Simulation summary

With PBE+D3(BJ), we obtain for a sheet of In4Se3S (Cm) (1 layer) (remark: doubtful) an EA of 4.4 eV.
With DFT-PBE, we obtain for neutral zinc on the germanium site in chalcopyrite-type zinc germanium phosphide (32 atoms per supercell, pure elements as reference) a defect formation energy of 1.0 eV.